First-principles data

r2SCAN + T-matrix and Boltzmann transport gives C_{O} in corundum (aluminum(III) oxide) (charge +4, C relaxed off the site, like an interstitial beside a vacancy, no free-carrier scattering, 1e20 defects/cm³, 300 K, relaxation-time approximation) (remark: this method missed its lab check on dopants that give free carriers; the defect's scattering is probably a little low) a phonon frequency (below which 50% of the heat is carried) of 3.6 THz and a phonon mean free path (below which 50% of the heat is carried) of 77 nm. r2SCAN + T-matrix and Boltzmann transport predicts that Ti on Ge's site in diamond-cubic Ge [Fd-3m] (neutral, 1e20 defects/cm³, 300 K, relaxation-time approximation) (remark: this method missed its lab check) has a phonon frequency (below which 50% of the heat is carried) of 1.1 THz and a phonon mean free path (below which 50% of the heat is carried) of 470 nm. r2SCAN + T-matrix and Boltzmann transport gives Mo_{i} in 4H-carborundum (4H polytype, neutral, 1e20 defects/cm³, 300 K, relaxation-time approximation) (remark: this method missed its lab check) a phonon frequency (below which 50% of the heat is carried) of 2.4 THz and a phonon mean free path (below which 50% of the heat is carried) of 1700 nm. HSE06 (partly with r2SCAN force constants) + T-matrix and Boltzmann transport gives the aluminum monovacancy (V_Al) in AlSb (aluminium antimonide) (charge -3, no free-carrier scattering, 1e20 defects/cm³, 300 K, relaxation-time approximation) (remark: the same calculation in r2SCAN missed its lab check on dopants that give free carriers; the defect's scattering is probably a little low; the change in the bonds probably reaches beyond the atoms calculated; from a small supercell, whose images affect the defect strongly; a lower structure may have been missed; this charge state may not be the stable one) a phonon frequency (below which 50% of the heat is carried) of 0.93 THz and a phonon mean free path (below which 50% of the heat is carried) of 510 nm. r2SCAN + T-matrix and Boltzmann transport predicts that Zr_{C} in cubic diamond (carbon) (neutral, 1e20 defects/cm³, 300 K, relaxation-time approximation) (remark: this method missed its lab check) has a phonon frequency (below which 50% of the heat is carried) of 10 THz and a phonon mean free path (below which 50% of the heat is carried) of 140 nm. r2SCAN + T-matrix and Boltzmann transport predicts that Be_{Ga} in GaAs (gallium monoarsenide) (charge -1, no free-carrier scattering, 1e20 defects/cm³, 300 K, relaxation-time approximation) (remark: this method missed its lab check on dopants that give free carriers; the defect's scattering is probably a little low) has a phonon frequency (below which 50% of the heat is carried) of 1.6 THz and a phonon mean free path (below which 50% of the heat is carried) of 260 nm. HSE06 (partly with r2SCAN force constants) + T-matrix and Boltzmann transport gives interstitial O in BN [F-43m] (neutral, 1e20 defects/cm³, 300 K, relaxation-time approximation) (remark: the same calculation in r2SCAN missed its lab check; from a small supercell, whose images affect the defect strongly) a phonon frequency (below which 50% of the heat is carried) of 6.6 THz and a phonon mean free path (below which 50% of the heat is carried) of 340 nm. r2SCAN + T-matrix and Boltzmann transport gives Cu_{i} in GaP (gallium monophosphide) (charge +1, no free-carrier scattering, 1e20 defects/cm³, 300 K, relaxation-time approximation) (remark: this method missed its lab check on dopants that give free carriers; the defect's scattering is probably a little low; may not be converged in the phonon mesh) a phonon frequency (below which 50% of the heat is carried) of 1.4 THz and a phonon mean free path (below which 50% of the heat is carried) of 330 nm. r2SCAN + T-matrix and Boltzmann transport gives Na_{Ga} in beta-gallium sesquioxide [C2/m, #12] (octahedral Ga site, charge -2, no free-carrier scattering, 1e20 defects/cm³, 300 K, relaxation-time approximation) (remark: this method missed its lab check on dopants that give free carriers; the defect's scattering is probably a little low) a phonon frequency (below which 50% of the heat is carried) of 2.1 THz and a phonon mean free path (below which 50% of the heat is carried) of 84 nm. r2SCAN + T-matrix and Boltzmann transport gives Ge on Si's site in β-Si3N4 [P63/m] (neutral, 1e20 defects/cm³, 300 K, relaxation-time approximation) (remark: this method missed its lab check; this method makes the pure crystal's conductivity far too high) a phonon frequency (below which 50% of the heat is carried) of 3.2 THz and a phonon mean free path (below which 50% of the heat is carried) of 400 nm. PBEsol (partly with r2SCAN force constants) + T-matrix and Boltzmann transport predicts that As_{Zn} in ZnInGaO4 (IGZO) [R3m, #160] (ordered model, charge +1, no free-carrier scattering, 1e20 defects/cm³, 300 K, relaxation-time approximation) (remark: the same calculation in r2SCAN missed its lab check on dopants that give free carriers; the defect's scattering is probably a little low; the real, disordered material conducts heat much less well; rough, as it relaxed to another structure than r2SCAN's; that move may be an artifact of one k-point) has a phonon frequency (below which 50% of the heat is carried) of 1.3 THz and a phonon mean free path (below which 50% of the heat is carried) of 120 nm. r2SCAN + T-matrix and Boltzmann transport predicts that W_{i} in AlN (aluminium nitride) (neutral, 1e20 defects/cm³, 300 K, relaxation-time approximation) (remark: this method missed its lab check) has a phonon frequency (below which 50% of the heat is carried) of 3.4 THz and a phonon mean free path (below which 50% of the heat is carried) of 70 nm. PBEsol (partly with r2SCAN force constants) + T-matrix and Boltzmann transport predicts that Au_{In} in InP (indium monophosphide) (charge -2, no free-carrier scattering, 1e20 defects/cm³, 300 K, relaxation-time approximation) (remark: the same calculation in r2SCAN missed its lab check on dopants that give free carriers; the defect's scattering is probably a little low) has a phonon frequency (below which 50% of the heat is carried) of 0.97 THz and a phonon mean free path (below which 50% of the heat is carried) of 260 nm. PBEsol (partly with r2SCAN force constants) + T-matrix and Boltzmann transport gives K on Ga's site in wurtzite GaN [P63mc] (charge -2, no free-carrier scattering, 1e20 defects/cm³, 300 K, relaxation-time approximation) (remark: the same calculation in r2SCAN missed its lab check on dopants that give free carriers; the defect's scattering is probably a little low) a phonon frequency (below which 50% of the heat is carried) of 2.0 THz and a phonon mean free path (below which 50% of the heat is carried) of 530 nm. HSE06 (partly with r2SCAN force constants) + Boltzmann transport (3- and 4-phonon and isotope scattering) predicts that CdTe (cadmium(II) telluride) (300 K, relaxation-time approximation) has a phonon frequency (below which 10% of the heat is carried) of 0.28 THz, a phonon frequency (below which 50% of the heat is carried) of 0.76 THz and a phonon frequency (below which 90% of the heat is carried) of 1.8 THz. r2SCAN + T-matrix and Boltzmann transport predicts that Sb on B's site in cubic BAs [F-43m] (charge +1, 1 unpaired electron, no free-carrier scattering, 1e20 defects/cm³, 300 K, relaxation-time approximation) (remark: this method missed its lab check on dopants that give free carriers; leaves out scattering by the defect's spin or reorientation) has a phonon frequency (below which 50% of the heat is carried) of 4.4 THz and a phonon mean free path (below which 50% of the heat is carried) of 130 nm. PBEsol (partly with r2SCAN force constants) + T-matrix and Boltzmann transport predicts that Ce on Mg's site in MgO [Fm-3m] (charge +2, no free-carrier scattering, 1e20 defects/cm³, 300 K, relaxation-time approximation) (remark: the same calculation in r2SCAN missed its lab check on dopants that give free carriers; the defect's scattering is probably a little low) has a phonon frequency (below which 50% of the heat is carried) of 6.3 THz and a phonon mean free path (below which 50% of the heat is carried) of 20 nm. r2SCAN + T-matrix and Boltzmann transport gives P on In's site in bixbyite In2O3 [Ia-3] (C2-symmetric In site, charge +2, no free-carrier scattering, 1e20 defects/cm³, 300 K, relaxation-time approximation) (remark: this method missed its lab check on dopants that give free carriers; the defect's scattering is probably a little low) a phonon frequency (below which 50% of the heat is carried) of 1.2 THz and a phonon mean free path (below which 50% of the heat is carried) of 150 nm. HSE06 (partly with r2SCAN force constants) + T-matrix and Boltzmann transport gives Si_{Be} in wurtzite beryllium monoxide [P6_3mc, #186] (charge +2, no free-carrier scattering, 1e20 defects/cm³, 300 K, relaxation-time approximation) (remark: the same calculation in r2SCAN missed its lab check on dopants that give free carriers; the defect's scattering is probably a little low) a phonon frequency (below which 50% of the heat is carried) of 7.3 THz and a phonon mean free path (below which 50% of the heat is carried) of 71 nm. HSE06 (partly with r2SCAN force constants) + T-matrix and Boltzmann transport predicts that Er_{Si} in zincblende Ge0.5Si0.5 (ordered model, charge +1, Er relaxed off the site, no free-carrier scattering, 1e20 defects/cm³, 300 K, relaxation-time approximation) (remark: the same calculation in r2SCAN missed its lab check on dopants that give free carriers; rough, as its electronic state depends on the k-points; the real, disordered material conducts heat much less well) has a phonon frequency (below which 50% of the heat is carried) of 1.2 THz and a phonon mean free path (below which 50% of the heat is carried) of 150 nm. HSE06 (partly with r2SCAN force constants) + T-matrix and Boltzmann transport gives C_{Al} in AlAs (aluminium arsenide) (charge +1, no free-carrier scattering, 1e20 defects/cm³, 300 K, relaxation-time approximation) (remark: the same calculation in r2SCAN missed its lab check on dopants that give free carriers; the defect's scattering is probably a little low) a phonon frequency (below which 50% of the heat is carried) of 1.7 THz and a phonon mean free path (below which 50% of the heat is carried) of 490 nm. r2SCAN + T-matrix and Boltzmann transport predicts that N_{As} in InAs (indium monoarsenide) (neutral, 1e20 defects/cm³, 300 K, relaxation-time approximation) (remark: this method missed its lab check; the host's gap nearly or wholly closes in this functional) has a phonon frequency (below which 50% of the heat is carried) of 0.98 THz and a phonon mean free path (below which 50% of the heat is carried) of 390 nm. r2SCAN + T-matrix and Boltzmann transport gives Nb on Si's site in diamond cubic Si [Fd-3m] (charge -1, 2 unpaired electrons, no free-carrier scattering, 1e20 defects/cm³, 300 K, relaxation-time approximation) (remark: this method missed its lab check on dopants that give free carriers; leaves out scattering by the defect's spin or reorientation) a phonon frequency (below which 50% of the heat is carried) of 1.5 THz and a phonon mean free path (below which 50% of the heat is carried) of 1100 nm.